First-principles data

Crystal & Space group & Case & Method & Remark & Result \\
\hline
otherwise H-terminated 4H-SiC(0001) with bilayer steps & - & reaction Cl* + H* → HCl(g) (recombinative desorption) at two neighbouring atoms of a step's edge (C-Cl and C-H), 2.62 nm² supercell & ωB97M-V//r2SCAN+rVV10 & not checked against measurements & reaction energy to the separated products 3.44 eV \\
bare (001) surface of the monoclinic polymorph of WO₃ & - & ordered monolayer of the carboxylic acid C11H5F17O2 (R-COOH → RCOO* + H*, R = 1H,1H,2H,2H-perfluorodecyl, H* on a surface anion), 3.69 molecules per square nanometre, with 2 in the computational cell & BEEF-vdW on rev-vdW-DF2 geometries & not checked against measurements; protons moved, so the layer isn't quite the equation's product & reaction energy per molecule relative to the uncoated surface and gas-phase molecules (negative = favorable) -1.76 eV \\
Hf(CH3)2 adsorbed on Si-terminated HfSi(210) (axes b < c < a) & - & - & rev-vdW-DF2 & this method missed its lab check & formation energy relative to Hf(s), CH₄(g) and H₂(g) 0.41 eV \\
a-InGaZnO₄ obtained at a quenching rate of 270 K ps⁻¹ & - & O atom (bonded to 2 In and 1 Ga; 2.64 Å from the defect) at interstitial H (charge +1; as a hydroxyl; nearest metals Zn at 2.6 Å, Zn at 2.6 Å, Zn at 2.7 Å, In at 2.9 Å and Ga at 3.1 Å) & DFT-r2SCAN & not checked against measurements; a learned potential made the glass; without the cell's charged background, about 0.2 eV higher per unit of positive charge; with the core hole its sign may differ & initial-state ΔBE(O 1s) vs. the O mean in the defect-free film 0.20 eV; initial-state O 1s core-level binding energy shift relative to the same atom in the defect-free structure -0.02 eV \\
w-GaN:Y with Y at 8.33% of cation sites & - & (0001) film, εxx = εyy = -2%, single SQS cell (Ga₄₄Y₄N₄₈) & r2SCAN+rVV10 & - & theoretical density 6.179 g cm⁻³; effective frequency of polar phonons polarised perpendicular to c 559 1/cm; ω_eff,∥ of the polar phonons (∥ c) 523 1/cm \\
α-Al₂O₃ & R3̄c, No. 167 & Ga replacing Al, off-centre Ga configuration, q = -2, n_def = 1 × 10^20 cm^-3, phonon–electron scattering omitted & HSE06 (partly with r2SCAN force constants) + T-matrix and Boltzmann transport & the same calculation in r2SCAN missed its lab check on dopants that give free carriers; the defect's scattering is probably a little low & average defect scattering rate of 2 THz phonons from the force-constant difference alone 1.4 ns⁻¹; average defect scattering rate of 3 THz phonons from the force-constant difference alone 7.0 ns⁻¹; average defect scattering rate of 4 THz phonons from the force-constant difference alone 27 ns⁻¹; average defect scattering rate of 6 THz phonons from the force-constant difference alone 210 ns⁻¹; average defect scattering rate of 8 THz phonons from the force-constant difference alone 210 ns⁻¹; average defect scattering rate of 12 THz phonons from the force-constant difference alone 250 ns⁻¹ \\
monoclinic HfO₂ & - & Cr replacing Hf, charge +2, spin 1, about C1 symmetry, nucleus: Hf with 7 O at 2.03 to 2.24 Å, 3.08 Å from the atom with the most spin & DFT-HSE06 & hardly checked against measurements for such a metal; a lower, rearranged state exists; the isotropic part lacks core polarization & hafnium-177 hyperfine interaction tensor eigenvalue closest to zero 17.0 MHz; ¹⁷⁷Hf A-tensor eigenvalue of intermediate magnitude 17.5 MHz; principal component of A(¹⁷⁷Hf) with the largest absolute value 20.5 MHz \\
gas-phase protolysis Ir(acac)(CO)2 + H2O2 → Ir(OOH)(CO)2 + Hacac & - & Hacac: acetylacetone (enol), acac: acetylacetonate & ωB97X-D3(BJ) & - & newly formed Ir–O bond distance in product 1 2.00 Å; MBO(Ir–O) for the new bond in the first product 0.97; Hirshfeld stockholder charge on the first product's iridium atom 0.08 e; H-O bond length in the second product (bond formed by the reaction) 1.01 Å; Mayer bond order (MBO) of the newly formed H–O bond in the second product 0.86 \\
inward O diffusion at Ta(110) & - & starting at the energetically preferred surface site and ending at the preferred site in the first 2.15 Å below the surface, 1.6 O atoms/nm² & BEEF-vdW + harmonic transition-state theory on rescaled rev-vdW-DF2 geometries and vibrations & - & log₁₀ rate constant (s⁻¹) at 200 °C -10.1; log₁₀ rate constant (s⁻¹) at 300 °C -6.1; log₁₀ rate constant (s⁻¹) at 400 °C -3.3 \\
w-GaN:Y with Y at 33.3% of cation sites & - & (0001) film, εxx = εyy = -2%, single SQS cell (Ga₃₂Y₁₆N₄₈), single ferroelectric domain & r2SCAN+rVV10 & this method missed its lab check & substrate-clamped piezoelectric constant d33,f in the out-of-plane direction 5.39 pm/V \\
amorphous SiO₂ (4.1 OH/nm²) & - & etch step (*O)SiF3 + HF(g) + HF(g) → *OH + HF(g) + SiF4(g) (HF breaking the last Si-O back bond, with a second HF as the proton's relay; once the site has reacted with 1 HF), initial first coordination shell of one Si: F at 1.56, 1.57, 1.57 Å and O at 1.59 Å, in-plane cell area 1.45 nm² & ωB97M-V//r2SCAN+rVV10 & r2SCAN+rVV10 missed its lab check on barriers; one patch of a glass that a learned potential made; one site of one small amorphous model; the surface is metastable, as it has a lower form & intrinsic activation energy (relative to the adsorbed reactant) 1.42 eV; ETS − E_separated reactants 0.26 eV; energy barrier of the back reaction from the adsorbed products 1.26 eV \\
Si₀.₅Ge₀.₅(100)-(2×1) slab whose dimer atoms each carry one H & - & Cl atom (bonded to Hf; one of 4 alike) of intact adsorbed HfCl4, areal coverage of 0.82 per square nanometer & HSE06 ΔSCF on r2SCAN+rVV10 geometries & not checked against measurements; one random arrangement of the alloy & Cl 2p3/2 BE shift (reference: Cl attached to Hf in HfCl₄ vapor) -1.83 eV \\
Cu2O(100) with 5.6 bridging OH per nm² (a model of copper's native oxide) & - & reaction Ru(cymene)(chd) → C16H21Ru* + H* (by C-H scission; Ru(cymene)(chd) = (1,3-cyclohexadiene)(p-cymene)ruthenium), 1.43 nm² cell & r2SCAN+rVV10 & not checked against measurements & reaction energy before product desorption, relative to the separated reactants 0.08 eV \\
Si–N bond cleavage by HF together with H₃O⁺ in the silicon nitride cluster model Si(NH₂)₃-NHSiF₃ in aqueous solution & - & microsolvated by 3 additional H2O, c(preassociated etchant) = 1 mol/L, associative path & LC-ωPBE-D3(BJ)/SMD//B3LYP-D4 & this method missed its lab check; the change with temperature is unreliable; probably overstates the barrier, as another protonated group would leave first; ωB97M-V's Si-N barriers are far below those from measured etch rates & log10 of the Eyring rate constant per bond (s⁻¹) at 80 °C and 1 M preassociated etchant 0.0 \\
atomic I adsorbed on Si-terminated C54-TiSi2(111) & - & - & rev-vdW-DF2 & - & minimum adsorbate–surface I–Si distance 2.68 Å; minimum adsorbate–surface I–Ti distance 3.03 Å \\
Pd2Si & P-62m & free-standing 0.55 nm thick (0001) film, 3 atomic layers, both faces Pd/Si-terminated and cut 1.75 Å above the next Pd/Si layer, 300 K, current along [11-20] & PBEsol on rescaled r2SCAN geometries & not checked against measurements & ballistic conductance per unit width G/W 5.21 G₀/nm; Sharvin conductance per unit area 0.746 ×10¹⁵ S/m²; ballistic conductance per unit area relative to bulk 2.11; electrical conductivity normalized to the bulk value for the same constant relaxation time 1.35 \\
initially bare C-type (bixbyite) In₂O₃(111) after HCl adsorption to a surface coverage of 10.1 per square nanometer & - & 1.78 nm² supercell & r2SCAN+rVV10 & a rebuilt layer, which a real surface needn't reach; from a provisional projection & mean Cl-In ICOHP for added chlorine bonded to 1 In -5.27 eV; ⟨ICOBI⟩(Cl–In), added Cl, CN_In = 1 0.75 \\
bare Ru(0001) surface & - & (tert-butylimido)tris(dimethylamido)tantalum adsorbed on a full inhibitor layer of aniline (bound by aniline → C6H6N* + ½ H2; 1.9 per nm²), less one molecule per cell,, surface cell area 1.57 nm² & transition-state theory on optB88-vdW//r2SCAN+rVV10 & not checked against measurements; with estimated vibrations & Arrhenius activation energy of molecular desorption at 250 °C 2.37 eV; lg(k_des/s⁻¹), molecular desorption, T = 150 °C -4.6; lg(k_des/s⁻¹), molecular desorption, T = 250 °C 0.8; lg(k_des/s⁻¹), molecular desorption, T = 350 °C 4.4 \\
SiHF₃/Rh(211) & - & - & rev-vdW-DF2 & this method missed its lab check; some starts fell apart, so it may be short-lived & adsorption energy ΔE_ads (exothermic negative) -0.22 eV; formation energy E_f with respect to gaseous HF, SiH₄ and H₂ -4.13 eV \\
bare Mo(110) surface & - & bis(ethylbenzene)molybdenum adsorbed on a full inhibitor layer of butanethiol (bound by BuSH → C4H9S* + ½ H2; 5.9 per nm²), surface cell area 1.54 nm² & optB88-vdW//r2SCAN+rVV10 & not checked against measurements; a structure isn't fully relaxed & molecular E_ads, negative for exothermic adsorption -0.65 eV \\
rupture of the Si–N linkage upon H₂PO₄⁻ attack on SiF₃–N(SiH₃)₂ (a molecular model of silicon nitride) in aqueous media & - & explicit solvation by 3 further H2O, 1 mol dm⁻³ etchant, by an associative mechanism & PBE0-D3(BJ)/SMD//B3LYP-D4 & this method missed its lab check; the change with temperature is unreliable; another path, with a much lower barrier, may be taken instead; ωB97M-V's Si-N barriers are far below those from measured etch rates & log₁₀(k_TST/s⁻¹) per bond (80 °C, [etchant] = 1 M) 5.3; log₁₀(k_TST/s⁻¹) per bond (160 °C, [etchant] = 1 M) 4.8 \\
OH/H₂O-terminated GaN(0001) (3:1, one ligand on every top Ga) after HF adsorption at 1.0 nm⁻² & - & reaction HF(g) → HF(surface, split or whole), 1.05 nm² supercell & rev-vdW-DF2//r2SCAN+rVV10 & not checked against measurements; the polar slab has an unscreened field; the starting surface has a lower form & mean differential reaction energy over the range from zero to this coverage -1.18 eV \\
HfO₂:(Y,Ta) in the polar Pca2₁ phase, on 6.25% and 6.25% of cation sites respectively & - & zero stress, one Hf₂₈Y₂Ta₂O₆₄ SQS supercell, coherent switching, oxygen moving across the cation planes, Pbcm pathway & HSE06 on r2SCAN+rVV10 geometries & not checked against measurements & transition-state energy for polarization switching, relative to the initial polar state 190.8 meV per formula unit \\
polar orthorhombic Hf₀.₅Zr₀.₅O₂ (S.G. 29, Pca21), 1.56% O site vacancies, uncompensated & - & film orientation (111), biaxial strain +2%, alloy model: one Hf₁₆Zr₁₆O₆₃ SQS, domain state: single, tensor axes: 1 = long axis, 3 = P direction from the fluorite reference & r2SCAN+rVV10 & not checked against measurements & stress-form piezoelectric constant (e33) -1.61 C/m²; stress-form piezoelectric constant (e31) -2.32 C/m²; stress-form piezoelectric constant (e32) -1.79 C/m²; stress-form piezoelectric constant (e15) -0.36 C/m²; stress-form piezoelectric constant (e24) 0.69 C/m² \\